First-principles data

Formula; Space group; System; Functional; Result; experimental value
Be3Nb2; Fdd2; -; anisotropic Eliashberg theory in PBEsol; superconducting critical temperature Tc (anisotropic Migdal–Eliashberg) 2.4 K; -
ScNaCl4; P2/m; -; HSE06+D3; calculated bandgap 4.70 eV; -
In2Ba3N4; C2/c; -; r2SCAN, of the electrons alone, at long wavelengths; "index of refraction 2.656; birefringence magnitude 0.136"; -
Ti2Sn; P63/mmc; -; DFT-r2SCAN; "theoretical density 6.52 g/cm^3; formation energy with respect to competing phases 14 meV per atom; cohesive energy Ec 4.58 eV/atom"; -
AlNb2LuC2; P63/mmc; -; DFT-r2SCAN; ΔHf -0.61 eV/atom; -
InNi2Tb; Fm-3m; -; DFT-r2SCAN; "theoretical density 9.63 g/cm^3; formation energy with respect to competing phases 114 meV per atom; density of states at the Fermi level 0.64 per eV per atom"; -
Ru4LaCaSi4; P4/mmm; -; r2SCAN+rVV10; ΔHf -0.85 eV/atom; -
Ti2BN; Cmcm; -; DFT-PBEsol; thermal pressure coefficient at 300 K (PBEsol) 4.13 MPa/K; -
CrZrB4; Cmmm; wavelength: 633, thickness: 10; r2SCAN, for the best-conducting or the mean polarisation; lowest plasmon energy for the electric field along the most conductive direction or averaged over directions 22.69 eV; -
FeBiS; P21/c; -; DFT-r2SCAN; calculated bandgap 0.00 eV; -
NaFe2As2; I4/mmm; -; DFT-PBEsol; calculated bandgap 0.00 eV; -
BeAu3Sr; P4mm; -; DFT-PBE; ΔHf -0.53 eV/atom; -
AlNaS2; I-42d; -; DFT-r2SCAN; volume per atom 22.5 Å3/atom; -
Ru12Sc2P7; P-6; -; DFT-r2SCAN; "⟨ε2^inter⟩ (λ = 800–2500 nm) 33.8; spectrally averaged (700–1350 nm) volume-normalised absorption of a small nanosphere in water 3.6 μm² per μm³; spectrally averaged (400–700 nm) volume-normalised absorption of a small nanosphere in water 11.0 μm² per μm³"; -
SnLiSb2; R-3m; -; DFT-r2SCAN; "theoretical density 5.73 g/cm^3; formation energy with respect to competing phases 197 meV per atom; cohesive energy Ec 2.54 eV/atom; density of states at the Fermi level 0.61 per eV per atom"; -
Li2NbSbO6; P-1; -; DFT-r2SCAN; "high-frequency dielectric constant 3.64; lowest optical phonon frequency at Γ 38 cm⁻¹; wavenumber of the highest vibrational mode at the Brillouin zone center with TO–LO splitting 808 cm⁻¹; wavenumber of the lowest infrared-active vibration 233 cm⁻¹; static birefringence Δn(0) 1.82"; -
PtRuMn2; P4/mmm; -; DFT-PBE; volume per atom 13.6 Å3/atom; -
ThSi2-type YSi2; -; -; r2SCAN+rVV10, harmonic; "min ω_opt(Γ) (r2SCAN, < 0 if imaginary) 111 cm⁻¹; highest q = 0 phonon frequency from the analytic part of the r2SCAN dynamical matrix 435 cm⁻¹; DFT (r2SCAN) frequency of the lowest-lying period-doubling lattice mode (imaginary taken as negative) 53 cm⁻¹; frequency of the leading phonon instability in r²SCAN (negative, 0 if no mode is unstable) 0 cm⁻¹; maximum phonon frequency (r2SCAN) 435 cm⁻¹; phonon DOS centroid (r2SCAN) 220 cm⁻¹"; -
rocksalt YN; -; -; GW (G₀W₀@r2SCAN); calculated bandgap 1.12 eV; band gap 1.5 eV
Zn2GeMo2O8; P63cm; -; DFT-r2SCAN; volume per atom 10.8 Å3/atom; -
Cu3NiY4Si4; Pm; -; DFT-r2SCAN; volume per atom 17.7 Å3/atom; -
Na2LiBaH4F; I4/mcm; -; DFT-HSE06; calculated bandgap 3.89 eV; -
NaY(IO3)4; Cc; -; r2SCAN, of the electrons alone, at long wavelengths; "birefringence magnitude 0.076; index of refraction 1.957"; -
Sn2RaP2; Pnma; -; DFT-r2SCAN; calculated bandgap 0.00 eV; -
SrCdZnO3; Cc; -; DFT-PBEsol; net spin moment 0.00 μB/atom; -
Na4RhH4; I4/m; -; r2SCAN+rVV10; volume per atom 13.3 Å3/atom; -
ScCuBaS3; Cmcm; temperature: 300; r2SCAN+rVV10; "highest principal lattice thermal conductivity (LTC) at 300 K from an r2SCAN phonon BTE calculation 5.05 W m-1 K-1; lowest directional κL at 300 K (r2SCAN+vdW) 3.02 W m-1 K-1; lattice thermal conductivity anisotropy κ_max/κ_min at 300 K (dispersion-corrected r2SCAN) 1.7; direction-averaged phonon thermal conductivity of the isotopically pure crystal at 300 K from the Boltzmann transport equation with r2SCAN 3.83 W m-1 K-1; r2SCAN+vdW average phonon linewidth-to-frequency ratio at 300 K 1.8 %; relative weight of four-phonon processes in the scattering of heat-conducting phonons at 300 K (r2SCAN Boltzmann transport) 8 %"; -
trigonal ZrLi2F6; -; -; r2SCAN+rVV10; static dielectric constant ε0 8.8; -
ordered In0.5Ga0.5Se; R3m; -; r2SCAN+rVV10 with independent particles and HSE06's gap, where absorption reaches 1 per μm; E(α = 1 μm⁻¹) 1.43 eV; -
FeSr2H6; Fm-3m; -; DFT-r2SCAN; calculated bandgap 1.86 eV; -
HgNiCa2; Fm-3m; -; DFT-r2SCAN; "maximum on-site magnetic moment 0.39 μB; volume magnetization μ0M 0.00 T; abs(P(EF)) 0.0 %; energy of the lowest non-ferromagnetic order relative to the ferromagnetic state -5 meV per magnetic atom"; -
Sr2ScVO6; C2/m; -; DFT-PBEsol; "high-frequency dielectric constant 6.48; lowest optical phonon frequency at Γ 40 cm⁻¹; wavenumber of the highest vibrational mode at the Brillouin zone center with TO–LO splitting 801 cm⁻¹; mean polar phonon frequency 108 cm⁻¹"; -